| compound | system | theory | remark | result |
|---|---|---|---|---|
| AlH(CH3)2Br* + ScBr2* → Al(CH3)2Br* + ScHBr2* on Al3Sc(111) (Al/Sc termination) | - | rev-vdW-DF2 | this method puts whole depositions too far uphill | Δ_rE for separately adsorbed species -0.16 eV |
| step TaF5* + H* → TaF4* + HF* on TaSi2(10-12) with Si termination | - | RPBE//rev-vdW-DF2 | this method puts whole depositions too far uphill | Δ_rE for separately adsorbed species 0.82 eV |
| (-111) facet of monoclinic HfO2 bearing 2.3 terminal and 2.3 bridging hydroxyl (OH) groups per square nanometer | reaction O-H* + SiMe3(NMe2) → O-SiMe3* + HNMe2 (SiMe3(NMe2) = (dimethylamino)trimethylsilane), 1.31 nm² cell | HSE06-D3(BJ)//r2SCAN+rVV10 | not checked against measurements; the reference surface relaxed to a lower form | ΔE_rxn (separated reactants → adsorbed products) -1.64 eV; ΔE_rxn (separated reactants → separated products) -1.24 eV; desorption energy of the gaseous by-product 0.40 eV |
| amorphous Al2O3 surface bearing 7.2 OH per square nanometre | etch step *Al + *OH + HCl(g) + H2O(g) → *Al-Cl + H2O(g) + H2O(g) (HCl turning OH into H2O, with H2O as the proton's relay), 1.11 nm² cell | ωB97M-V//r2SCAN+rVV10 | not checked against measurements; one patch of a glass that a learned potential made; other bonds change too; the surface is metastable, as it has a lower form | ΔE_rxn (separated reactants → separated products) -0.45 eV; reaction energy with products still adsorbed, relative to the separated reactants -1.60 eV; energy to desorb both gaseous products 1.16 eV |
| CH3CH2OH* → CH3CHOH* + H* on ethylbenzene-precovered Ru(0001) (1.3 molecules/nm²) | 1.59 nm² cell, PhEt: ethylbenzene | optB88-vdW//rev-vdW-DF2 | not checked against measurements | Δ_rE for separately adsorbed species -0.03 eV |
| reaction H2* → 2 H* on Si-terminated tetragonal MoSi2(112) precovered with 3.2 CH per nm² | 1.24 nm² cell | optB88-vdW//rev-vdW-DF2 | not checked against measurements | Δ_rE for separately adsorbed species -1.32 eV |
| the reaction Ti(NH)Cl4* → Ti(NH)Cl3* + Cl* on N/Ti-terminated TiN(100) | - | r2SCAN+rVV10//rev-vdW-DF2 | this method puts whole depositions too far uphill | Δ_rE for separately adsorbed species -0.81 eV |
| the reaction MoO2Cl2* → MoOCl2* + O* on Mo(111) | - | RPBE//rev-vdW-DF2 | this method puts whole depositions too far uphill | Δ_rE for separately adsorbed species -0.22 eV |
| surface reaction MoCl4* + SiH3* ⟶ MoCl3* + SiH3Cl* on the Si-terminated Mo3Si(110) slab | - | r2SCAN+rVV10//rev-vdW-DF2 | this method puts whole depositions too far uphill | Δ_rE for separately adsorbed species -0.55 eV |
| H-saturated 4H-SiC(000-1) with single-bilayer steps | reaction H* + H* → H2(g) (recombinative desorption) at two neighbouring atoms of a step's edge (Si-H and Si-H), 2.62 nm² cell | HSE06-D3(BJ)//r2SCAN+rVV10 | not checked against measurements; a structure isn't fully relaxed; its electronic state is in doubt | energy change of reaction, final state = separated products 3.32 eV; desorption energy of the gaseous product 0.07 eV |
| step RuCl4* + H* → RuCl3* + HCl* on RuAl(100) with Al termination | - | optB88-vdW//rev-vdW-DF2 | this method puts whole depositions too far uphill; a bond is so stretched that an adsorbate may be little more than its pieces | Δ_rE for separately adsorbed species 1.69 eV |
| Si0.5Ge0.5(100)-(2×1) with its dimer atoms each bearing one Cl | etch step (*Si)2(*SiCl)GeCl → the surface without it + GeCl2(g) (GeCl2 leaving, with its neighbour's Cl), at a site where one Ge atom starts bonded to Cl at 2.16, Si at 2.40, Si at 2.41, Si at 2.46 Å, 1.22 nm² cell | RPBE//r2SCAN+rVV10 | not checked against measurements; one random arrangement of the alloy | ΔE_rxn (separated products, best site found) 3.32 eV |